Calculated properties

HSE06 predicts that the N-N pair (N_O–N_O) in hexagonal La₂O₃ (space group P3̄m1, No. 164) (charge +1, spin 1/2, on the O site with 6 La at a mean 2.73 Å and the O site with 4 La at a mean 2.39 Å, about Cs symmetry, nucleus: La with 2 N at 2.34 to 2.70 Å and 5 O at 2.35 to 3.01 Å, 2.7 Å from the atom with the most spin, mean of 2 alike) (remark: this charge is never the stable one) has a local spin population from Voronoi analysis of 0.007 electrons, a p-orbital spin population in the atom's PAW sphere of 0.001 electrons, a d contribution to the site's PAW-sphere spin magnetisation of 0.002 electrons and a f-projected spin magnetization within the atom's PAW sphere of 0.002 electrons. PBEsol on HSE06 geometries gives the F-Sr pair (F_O–Sr_Hf) in HfZrO₄ (space group Pc, No. 7) (polar orthorhombic phase, Hf and Zr in alternate (001) planes, charge 0, spin 1/2, on the O site with 2 Hf and 1 Zr at a mean 2.11 Å, about C1 symmetry, nucleus: Hf with 7 O at 2.01 to 2.25 Å, 2.19 Å from the atom with the most spin) (remark: this charge is never the stable one; the defect's images may have set the spin's place) a local spin population from Voronoi analysis of -0.011 electrons.